Computed values

When a neutral niobium-site vacancy (V_Nb) (site 1 of 5) in Nb14TaSb in P4/mmm, tetragonal (32 atoms per supercell) is calculated with HSE, the average DOS within approximately ±0.4 eV of the Fermi level is 0.847 states/eV per atom.
We ran r²SCAN on PbFe2Ba3O9 in P-3m1, trigonal and found that its average DOS within approximately ±0.4 eV of the Fermi level is 0.115 states/eV per atom and its largest atomic spin magnetic moment is 3.376 μB.
When a cadmium atom occupying a germanium lattice site (Cd_Ge) (site 2 of 3) in IrGe4 in P3121, trigonal (1 out of 24) is calculated with r²SCAN, the average DOS within approximately ±0.4 eV of the Fermi level is 0.264 states/eV per atom.
When neutral antisite arsenic on the gallium sublattice (As_Ga) in ordered Ga0.5Al0.5As in Cm, monoclinic (40 atoms per supercell) is calculated with r²SCAN, the average DOS within approximately ±0.4 eV of the Fermi level is 0.329 states/eV per atom.
We ran r2SCAN+rVV10 on a neutral vanadium-site vacancy (v_V) in Ru4VNb3 in P4/mmm, tetragonal (32 atoms per supercell) and found that its average DOS within approximately ±0.4 eV of the Fermi level is 0.851 states/eV per atom.
When a neutral O interstitial in InAl5N4P2 in Cm (36-atom cell) is calculated with HSE, the average DOS within approximately ±0.4 eV of the Fermi level is 0.066 states/eV per atom.
When Sc3As2Te in P63/mmc is calculated with DFT-LDA, the average DOS within approximately ±0.4 eV of the Fermi level is 0.309 states/eV per atom.
We ran HSE on neutral antisite silver on the magnesium sublattice (Ag_Mg) in Ga3Ag3Mg in R-3, rhombohedral (28 atoms per supercell) and found that its average DOS within approximately ±0.4 eV of the Fermi level is 0.211 states/eV per atom.